DFT results

Sr<sub>2</sub>(CN<sub>2</sub>)F<sub>2</sub> in P-3m1, conduction electrons by HSE06+SOC => thermopower S with 1e+18 carriers/cm³ at room temperature -434 uV/K, thermopower S with 1e+19 carriers/cm³ at room temperature -241 uV/K, thermopower S with 1e+20 carriers/cm³ at room temperature -85 uV/K, thermopower S with 1e+21 carriers/cm³ at room temperature -19 uV/K
Föppl-structure lithium peroxide, hole transport by r2SCAN+SOC => thermopower S with 1e+18 carriers/cm³ at room temperature 775 uV/K, thermopower S with 1e+19 carriers/cm³ at room temperature 577 uV/K, thermopower S with 1e+20 carriers/cm³ at room temperature 379 uV/K, thermopower S with 1e+21 carriers/cm³ at room temperature 185 uV/K
Na2GeO3 in Cmc21, holes by r2SCAN+SOC => thermopower S with 1e+18 carriers/cm³ at room temperature 761 uV/K, thermopower S with 1e+19 carriers/cm³ at room temperature 563 uV/K, thermopower S with 1e+20 carriers/cm³ at room temperature 366 uV/K, thermopower S with 1e+21 carriers/cm³ at room temperature 181 uV/K
lithium antimonate in Pnna, conduction electrons by HSE06+SOC => thermopower S with 1e+18 carriers/cm³ at room temperature -385 uV/K, thermopower S with 1e+19 carriers/cm³ at room temperature -196 uV/K, thermopower S with 1e+20 carriers/cm³ at room temperature -61 uV/K
SrLa<sub>2</sub>Se<sub>4</sub> in I-42d, conduction electrons by r2SCAN+SOC => thermopower S with 1e+18 carriers/cm³ at room temperature -476 uV/K, thermopower S with 1e+19 carriers/cm³ at room temperature -287 uV/K, thermopower S with 1e+20 carriers/cm³ at room temperature -151 uV/K, thermopower S with 1e+21 carriers/cm³ at room temperature -98 uV/K
Lu<sub>2</sub>TiO<sub>5</sub> in C2/c, conduction electrons by HSE06+SOC => thermopower S with 1e+18 carriers/cm³ at room temperature -705 uV/K, thermopower S with 1e+19 carriers/cm³ at room temperature -507 uV/K, thermopower S with 1e+20 carriers/cm³ at room temperature -309 uV/K, thermopower S with 1e+21 carriers/cm³ at room temperature -120 uV/K
As<sub>2</sub>Te<sub>5</sub> in C2/m, hole transport by r2SCAN+SOC (remark: The undoped crystal's own electrons and holes change the coefficient by 10 μV/K or more up to 10²⁰ per cm³ at 300 K, up to 10²⁰ at 600 K and up to 10²¹ at 900 K, and the second set's often at heavier doping and lower temperature too. Those values, of which some even have their sign reversed, hang on the overlap, and on giving electrons and holes the same relaxation time. r2SCAN can close a real gap. HSE06 gives these bands no gap) => thermopower S with 1e+18 carriers/cm³ at room temperature 15 uV/K, thermopower S with 1e+19 carriers/cm³ at room temperature 23 uV/K, thermopower S with 1e+20 carriers/cm³ at room temperature 62 uV/K, thermopower S with 1e+21 carriers/cm³ at room temperature 39 uV/K
Si<sub>2</sub>Te in Cmcm, conduction electrons by HSE06+SOC => thermopower S with 1e+18 carriers/cm³ at room temperature -41 uV/K, thermopower S with 1e+19 carriers/cm³ at room temperature -150 uV/K, thermopower S with 1e+20 carriers/cm³ at room temperature -81 uV/K, thermopower S with 1e+21 carriers/cm³ at room temperature -43 uV/K